According to rev-vdW-DF2 on r2SCAN+rVV10 geometries, one Ar atom in boron-doped amorphous silica (4 B per 15 Si, Si30B8O72 supercell) (at one cell's bottleneck, in a ring of 8 Si and 8 O atoms, centred 2.04 Å from the nearest atom of the undisturbed glass, closest contact Ar to O 2.73 Å) (remark: not checked against measurements; the glass is a bond-switching model) has a gas permeation barrier, taken as the maximum insertion energy along the easiest path through the glass with respect to the free gas of 1.04 eV and an activation energy for diffusion, from the most stable site to the top of the easiest path through the glass of 1.29 eV. According to HSE06 on r2SCAN geometries, a Ga atom (bonded to 5 O; 3.85 Å from the defect) at an O vacancy holding one H (charge -1; as H on metal; the missing O was bonded to 3 In and 1 Zn; nearest metals Zn at 1.7 Å, In at 2.0 Å, In at 2.3 Å, In at 2.3 Å and Zn at 3.0 Å) in non-crystalline InGaZnO4 (remark: such values missed their lab check; a learned potential made the glass; it may ionize in a larger cell; metals trap two of the electrons, and in HSE06 such forms are almost never as stable as charge +1) has a nuclear quadrupole coupling constant C_Q of ⁷¹Ga of -7.8 MHz. At the HSE06-D3(BJ) level, the band of the antisymmetric C-H stretch of CH3 bonded to Si (6 modes per cell) at the reacting site after the step O-H* + SiMe3Cl → O-SiMe3* + HCl on surface-hydroxylated α-Al2O3(0001) with bridge-bonded OH at an areal density of 15.3 nm⁻² (1.4 nm² cell) (remark: the product may have lower forms) shows a bond length averaged over the stretching bonds of 1.093 Å. At the r2SCAN+rVV10 level, N,N-dimethylaniline adsorbed on amorphous Si3N4 with 4.3 NH2 and 4.3 NH per nm² (1.16 nm² cell) (remark: one patch of a glass that a learned potential made; the reference surface relaxed to a lower form; the slab has a lower form) shows a shortest H_mol···H_surf contact of 2.02 Å and a q_Bader of the adsorbed molecule of -0.02 e. According to LAK on r2SCAN geometries, an In atom (with a share of the trapped electrons; neighbours O at 2.28, 2.31, 2.48 and 2.55 Å; nearest metal Zn at 3.18 Å; 3.47 Å from the defect) at interstitial H (charge -1; as a hydroxyl; nearest metals Zn at 2.2 Å, Ga at 2.5 Å, Ga at 2.7 Å, In at 2.8 Å and Ga at 3.0 Å) in amorphous indium gallium zinc oxide with an atomic ratio of In:Ga:Zn = 1:3:2 (remark: such values missed their lab check, which had only other elements; a learned potential made the glass; it may ionize in a larger cell; metals trap two of the electrons, and in HSE06 such forms are almost never as stable as charge +1; includes a lasting rearrangement of the glass) has a quadrupole coupling constant C_Q of ¹¹⁵In of -232 MHz and a η (EFG) of 0.78. According to transition-state theory on HSE06-D3(BJ)//r2SCAN+rVV10, the etch step (*Si)GeHF2 + H2O(g) → *SiH + GeHF2(OH)(g) (H2O breaking the last Ge-Si back bond) on Si(111) with a full layer of H, one on each top Si atom (1.15 nm² cell) (remark: r2SCAN+rVV10 missed its lab check on barriers) has a log10 of the pseudo-first-order rate constant in s⁻¹ per free site, from the gas at 1 Torr and 25 °C of -25.7, a log10 of the pseudo-first-order rate constant in s⁻¹ per free site, from the gas at 1 Torr and 250 °C of -13.6, a log10 of the pseudo-first-order rate constant in s⁻¹ per free site, from the gas at 1 Torr and 600 °C of -7.0, a lg(k/s⁻¹) at 25 °C, reactant already adsorbed of -18.4 and a lg(k/s⁻¹) at 250 °C, reactant already adsorbed of -5.2. According to HISS, amorphous In2O3 containing an O_i defect (at a site where it rests at charge 0 as a peroxide ion, with O bonded to In at 2.24 Å, In at 2.37 Å, In at 2.47 Å, and O bonded to In at 2.28 Å, In at 2.29 Å, In at 2.31 Å, Fermi level at the conduction band minimum, against ½O2) (remark: a learned potential made the glass; not checked against measurements, and a related check on crystals missed; a single hole may be bound too weakly; one site in one model) has an energy required to form the defect in charge state -1 of 0.04 eV. At the LAK + Boltzmann transport with a constant mean free path level, the Hf-Au compound HfAu (space group P4/nmm) (r2SCAN structure) (remark: the same calculation in r2SCAN missed its lab check; a component's sign depends on the scattering that is assumed) shows a low-field ordinary Hall constant at 295 K for a field applied along the a direction (positive if hole-like) of 1.09 ×10⁻¹⁰ m³/C, a 295 K low-field ordinary Hall coefficient (B along c, electrons negative, holes positive) of 1.52 ×10⁻¹⁰ m³/C and a low-field ordinary Hall constant at 295 K, averaged over field directions (positive if hole-like) of 1.23 ×10⁻¹⁰ m³/C. At the ωB97M-V//ωB97X-D3(BJ) level, gaseous WF6 (name: tungsten hexafluoride) shows a F 2p weight in the hole orbital created by vertical ionization of 100 % and a r_rms (ionized orbital, vertical ionization) of 1.9 Å. According to PW6B95-D3(BJ)//ωB97X-D3(BJ), the gas-phase protolysis Ru(C2H5)Cp(CO)2 + N2H4 → Ru(NH2NH)Cp(CO)2 + C2H6 (remark: the same calculation in ωB97M-V missed its lab check on activation energies) has an enthalpy of activation at 298 K (singlet pathway, from separated reactants) of 221.8 kJ mol⁻¹. According to r2SCAN + T-matrix and Boltzmann transport, a Pt-on-Si substitution in zincblende Ge0.5Si0.5 (ordered model, neutral) (remark: this method missed its lab check; may not be converged in the phonon mesh; rough, as its electronic state depends on the k-points; the real, disordered material conducts heat much less well; rough, as an atom is too loosely held to be harmonic) has a lattice contribution to the thermal conductivity at 300 K with 1 × 10¹⁷ defects per cm³ of 123 W/(m K), a lattice thermal conductivity at 300 K for a defect concentration of 1 × 10¹⁸ cm⁻³ of 103 W/(m K), a lattice thermal conductivity at 300 K for a defect concentration of 1 × 10¹⁹ cm⁻³ of 57.8 W/(m K), a lattice thermal conductivity at 300 K for a defect concentration of 1 × 10²⁰ cm⁻³ of 16.9 W/(m K) and a κL at 300 K with 1 × 10²¹ defects/cm³ of 2.90 W/(m K). At the r2SCAN + a wind-force scattering model level, the jump of one matrix zirconium atom into an adjacent vacant zirconium site in Al-Zr compound Al3Zr (space group I4/mmm) (4 Å jump with fractional vector 0, -1, 0, D023 structure) (remark: this method missed its lab check; may depend on the cell's size; the crystal distorts easily, so it may depend on the cell; another atom leaves its site on the way; its sign is often wrong in transition metals; the jump passes through an intermediate minimum) shows an electromigration wind-force coefficient K, Z*_wind × ρ, with j parallel to the jump vector (negative = force in the direction of electron flow) of -317 uOhm cm. At the rev-vdW-DF2 level, pseudomorphic Zn on Hf(0001) (remark: the same calculation in r2SCAN+rVV10 missed its lab check on wetting) shows an energy change per atom on transferring metal from its unstrained bulk to monolayer 1 (negative when it wets) of -0.31 eV, a differential formation energy per atom of monolayer 2 (reference: unstrained bulk metal) of -0.02 eV, a differential formation energy per atom of monolayer 3 (reference: unstrained bulk metal) of -0.01 eV, an excess surface energy of the monolayer-covered substrate over the bare substrate, bulk-metal reference of -0.57 J m-2, an adsorption energy per atom of the first monolayer, free-atom reference (positive = exothermic) of 1.41 eV and an E_buried − E_overlayer per film atom, for the first monolayer under the top substrate layer of 0.45 eV. At the DD-RSH-CAM level, a Cu interstitial defect in tellurantimony (Sb2Te3) (remark: a lower state may be missing; this method missed its lab check) shows a highest thermodynamically stable charge state of 1 e and a minimum stable charge q_min of 0.00 e. According to PBEsol on r2SCAN geometries, Zn_Ga at the (111) intrinsic stacking fault in GaSb (gallium antimonide) (space group F-43m) (charge -1) (remark: not checked against measurements) has a dopant segregation energy at the site closest to the fault plane, taken from the side of the polar fault with the lower dopant energy, negative values meaning segregation is favored of 0.030 eV and a minimum segregation energy over sites near the planar fault, for the side of the polar fault on which the defect has the lower energy, negative if bound to the fault of 0.015 eV. At the binary-encounter-Bethe (BEB) theory on Hartree-Fock orbitals with an ωB97M-V threshold level, gaseous WCl2Br3 (name: tribromodichlorotungsten) (remark: not checked against measurements; its ionization threshold is unsure; Hartree-Fock's electronic state may differ from DFT's) shows a total ionisation cross section σ_ion for 10 eV electrons of 0.255 Å², a total ionisation cross section σ_ion for 12 eV electrons of 0.853 Å², a total ionisation cross section σ_ion for 15 eV electrons of 3.41 Å², a total ionisation cross section σ_ion for 20 eV electrons of 8.90 Å², a total ionisation cross section σ_ion for 30 eV electrons of 15.7 Å² and a total ionisation cross section σ_ion for 50 eV electrons of 20.7 Å². According to DFT (LDA), polar orthorhombic (Pca21) ZrO2 ((111) film at +1% biaxial strain, uniform polarization reversal with oxygen crossing the cation planes, through Pbcm) (remark: not checked against measurements) has a polarization reversal barrier of 145.5 meV per formula unit and a spontaneous polarization Ps (half the switched charge along c) of 67.5 μC/cm². At the ωB97M-V/C-PCM//B3LYP-D4 with no outer waters level, the aqueous equilibrium [Zr(OH)4(H2O)2] + C2H8O7P2 ⇌ [Zr(C2H5O7P2)(OH)(H2O)4] + H2O (ligand, in any protonation state: 1-hydroxyethane-1,1-diphosphonate) (remark: not checked against measurements, and ωB97M-V/SMD's mean absolute error on binding constants is 8.1 log units) shows a log Keq at 25 °C of 17.4. At the RPBE//r2SCAN+rVV10 level, the reaction Zn(PEt3)* + PEt3(g) → Zn(PEt3)2* at a top Zn atom (originally bonded to 4 F and 1 O) on fluorinated wurtzite ZnO(10-10), with 11.9 F per nm² (1.34 nm² cell) (remark: not checked against measurements; a state may be metastable; crowded by its periodic images; the surface is metastable, as it has a lower form) shows a ΔE_rxn for the ligand-uptake step of -0.11 eV. At the rev-vdW-DF2//r2SCAN+rVV10 level, a neutral C atom on As's site in clean (001) surface of GaAs in the β2(2×4) structure (2.55 nm² cell) (remark: r2SCAN+rVV10 missed its lab check; a carrier lies partly on the slab's underside; may include the trapping of the dopant's carrier) shows a segregation energy from the seventh atomic layer to the top atomic layer (negative if favourable) of 0.60 eV, a segregation energy from the seventh atomic layer to the third atomic layer (a fourfold site) (negative if favourable) of -0.15 eV, a segregation energy from the seventh atomic layer to the third atomic layer (a threefold site next to one anion) (negative if favourable) of 0.59 eV and a segregation energy from the seventh atomic layer to the fifth atomic layer (negative if favourable) of 0.10 eV. At the DFT (LDA) level, wz-GaN with a cation-site Gd concentration of 8.33% ((0001) film at +3% biaxial strain, one quasi-random Ga44Gd4N48 cell, single domain) (remark: not checked against measurements) shows a piezoelectric coefficient e33 of 1.54 C/m², a piezoelectric coefficient e31 of -0.27 C/m², a piezoelectric coefficient e15 of -0.16 C/m² and an effective piezoelectric stress coefficient e31,f of a clamped film of -0.77 C/m². According to optB88-vdW//rev-vdW-DF2, the reaction SiBrI* → SiI* + Br* on Si-terminated hexagonal MoSi2(10-11) (remark: not checked against measurements; the surface itself rearranges) has a ΔEr (each adsorbed species calculated separately) of -0.42 eV. At the r2SCAN on r2SCAN+rVV10 geometries level, the reaction Hf-O + H2O → Hf-OH + H-O of one molecule with one Hf-O bond in glassy Hf2Si2O5N2 (at one 2.36 Å bond picked as typical, with the attacked Hf bonded to 6 O and 1 N, and the leaving O to 3 Hf at angles of 91° and 124° to the bond) (remark: not checked against measurements; a learned potential made the glass; the search is unsure in glasses with a metal) shows a pre-reactive complex energy relative to the separated reactants (free molecule and empty glass) of -0.07 eV. According to RPBE on r2SCAN+rVV10 geometries, isolated In atom on defective free-standing ML 1H-MoTe2 (one V_Te, upper Te sublayer) (remark: not checked against measurements; assumes that the spin changes freely) has an Eb(top→bottom) through the sheet, referenced to the landing site of 3.36 eV and an Ea for penetration of the sheet from below, from the landing site of 2.75 eV. At the r2SCAN+rVV10//rev-vdW-DF2 level, the reaction CH3C(O)CHC(CH2)O* → CH3C(O)CHCCH2* + O* on Si-terminated PtSi(011) (axes b < a < c) (remark: not checked against measurements; the surface itself rearranges) shows a ΔEr (each adsorbed species calculated separately) of 0.13 eV. At the harmonic transition-state theory on rev-vdW-DF2 level, the reaction TiCp(NH)Cl* → TiCpCl* + NH* on N/Ti-terminated TiN(100) (remark: this method missed its lab check on barriers) shows a 200 °C forward rate constant, log10(k/s⁻¹) of -13.0, a 300 °C forward rate constant, log10(k/s⁻¹) of -8.4, a 400 °C forward rate constant, log10(k/s⁻¹) of -5.3 and a base-10 logarithm of the per-site reverse rate constant in s⁻¹ at 300 °C and unit coverages of 7.1. According to HSE06 on r2SCAN geometries, a Zn atom (bonded to 5 O; 3.73 Å from the defect) at an O vacancy (charge 0; the missing O was bonded to 2 In, 1 Ga and 1 Zn; nearest metals In at 1.5 Å, In at 1.7 Å, Ga at 2.3 Å, Zn at 2.9 Å and Ga at 3.4 Å) in amorphous indium gallium zinc oxide with an atomic ratio of In:Ga:Zn = 3:1:2 (remark: such values missed their lab check; a learned potential made the glass; includes a lasting rearrangement of the glass) has a ⁶⁷Zn C_Q of 14.9 MHz. According to RPBE on r2SCAN geometries, vacancy-assisted Ag migration in Ti2AlC (titanium aluminum carbide) (space group P63/mmc) (on Al's site, paired with a vacancy of Al) (remark: the same calculation in r2SCAN missed its lab check) has an activation energy of diffusion at a fixed vacancy concentration of 0.68 eV. At the ωB97X-D3(BJ) level, the product complex of the gas-phase reaction Hf(CH3O)(MeCp)2(CH3) + Si(NH2)4 → Hf(CH3O)(MeCp)2(NH2) + Si(CH3)(NH2)3 (singlet; second reactant: a molecular model of an amino group; surface modeled: silicon nitride) shows a r(Hf–C) of the scissile bond of 5.72 Å, a Hf-C MBO (bond broken on reaction) of 0.00, a r(Si–N) of the scissile bond of 4.71 Å, a Si-N MBO (bond broken on reaction) of 0.00, a Hf-N internuclear distance for the bond formed in going from reactants to products of 2.08 Å and a hafnium-nitrogen bond order from Mayer analysis for the bond that the reaction forms of 0.99. According to hybrid DFT (HSE06), wurtzite GaN alloyed with Zn and Hf at 16.7% and 16.7% of the cation sites, respectively (stress-free, one quasi-random Ga32Zn8Hf8N48 cell, single domain) (remark: not checked against measurements) has a stiffness coefficient C11 of 299 GPa, a stiffness coefficient C12 of 133 GPa, a stiffness coefficient C13 of 112 GPa, a stiffness coefficient C33 of 270 GPa and a stiffness coefficient C44 of 81 GPa. At the HSE06+D3(BJ)//r2SCAN+rVV10 level, a 6-atom Sn cluster on bare MgO(100) (unreacted with the surface) (remark: the same calculation in r2SCAN+rVV10 missed its lab check; the flat form isn't level) shows an energy of the heaped or upright form less the flat-lying form of -0.61 eV. According to PBE0-D3(BJ)//ωB97X-D3(BJ), dissociative electron ionisation of an isolated PdH molecule into Pd⁺, neutral H and 2 outgoing electrons (remark: not checked against measurements; includes a large, rough spin-orbit shift) has a reaction threshold energy from thermochemistry at 0 K of 10.59 eV.